DFT results

GaAl7N8 (Cm), interstitial B, an ordered alloy by r²SCAN => Bader charge on B for defect charge state q = +3 2.18 e, Bader charge on B for defect charge state q = +2 1.47 e, Bader charge on B for defect charge state q = +1 0.65 e, Bader charge on B for defect charge state q = 0 0.18 e, Bader charge on B for defect charge state q = -1 -0.17 e
zinc-blende aluminium arsenide, Al-site B (BAl) by r²SCAN => Bader charge on B for defect charge state q = 0 0.27 e
monoclinic ordered Sc$_{0.125}$Al$_{0.875}$N (Cm, No. 8), Sc-site B (BSc), atomically ordered alloy by r²SCAN => Bader charge on B for defect charge state q = 0 2.19 e